Calculations on Nb2VRe (P2/m) with PET-OMat-S (machine-learned potential) yield a polycrystalline shear modulus in the Voigt-Reuss-Hill approximation of 64.97 GPa, a Hill Young's modulus E_H of 177.3 GPa, a ν_H of 0.365, a polycrystalline longitudinal elastic wave velocity v_l of 5.300 km s⁻¹, a polycrystalline shear wave velocity of 2.445 km s⁻¹ and an elastic-constant Debye temperature T_D of 324.4 K.